Ti5Ge2Sb2 (Cmce) by DFT (r2SCAN) → density of states at the Fermi level with spin-orbit coupling 0.56 per eV per atom